{"formula": "W₂MoSi₆", "sg": "C222", "case": "(001)-oriented surface, 19.8 Å slab", "xc": "GGA-PBE", "E_vac − EF [eV]": 4.3}